We ran DFT (PBE) on GaAl5N6 [P3m1] (remark: doubtful: it includes the strain energy of another functional's geometry) and found that its ΔE$_f$ is -1.28 eV atom⁻¹.
When WIrO$_4$ [P$\bar{6}$m2, #187] is calculated with PBE+D3(BJ), the ΔE$_f$ is -0.77 eV atom⁻¹.
When TaNbC [P$\bar{3}$m1, #164] is calculated with DFT (PBEsol), the ΔE$_f$ is -0.61 eV atom⁻¹.
We ran DFT (PBEsol) on HfSi$_5$C$_6$ [P3m1, #156] and found that its ΔE$_f$ is -0.15 eV atom⁻¹.
When Lu2Fe3Si5 [Ibam] is calculated with revPBE, the ΔE$_f$ is -0.62 eV atom⁻¹.
When NiAgPt$_2$ [P4/mmm, #123] is calculated with DFT (PBEsol) (remark: doubtful: it includes the strain energy of another functional's geometry), the ΔE$_f$ is 0.10 eV atom⁻¹.
When a sheet of BiSbSeTe2 is calculated with DFT (PBEsol), the ΔE$_f$ is -0.20 eV atom⁻¹.
When Na$_8$Li$_3$InPb$_4$ [P$\bar{6}$m2, #187] is calculated with PET-MAD-S 1.6 (machine-learned potential), the ΔE$_f$ is -0.22 eV atom⁻¹.
We ran rev-vdW-DF2 on WCrP$_2$I$_2$ [P$\bar{6}$m2, #187] and found that its ΔE$_f$ is 0.22 eV atom⁻¹.
When Cd$_3$STe$_2$ [I4/mmm, #139] is calculated with DFT (PBEsol), the ΔE$_f$ is -0.30 eV atom⁻¹.
When La2PtAlSi2 [Imm2] is calculated with PET-OMAD-S (machine-learned potential), the ΔE$_f$ is -0.91 eV atom⁻¹.
We ran DFT (PBEsol) on IrPt [Pm$\bar{3}$m, #221] and found that its ΔE$_f$ is 0.42 eV atom⁻¹.
When ordered GeS$_{0.25}$Se$_{0.5}$Te$_{0.25}$ [Pmmm, #47] is calculated with DFT (PBEsol), the ΔE$_f$ is -0.18 eV atom⁻¹.
When SrCaHfNbO6 [F-43m] is calculated with PW91 (remark: doubtful: it includes the strain energy of another functional's geometry), the ΔE$_f$ is -3.13 eV atom⁻¹.
We ran DFT (PBE) on NaLaTi$_2$O$_6$ [P4/mmm, #123] (remark: doubtful: it includes the strain energy of another functional's geometry) and found that its ΔE$_f$ is -3.05 eV atom⁻¹.
We ran DFT (LDA) on ScCo$_6$Ge$_6$ [P6/mmm, #191] and found that its ΔE$_f$ is -0.46 eV atom⁻¹.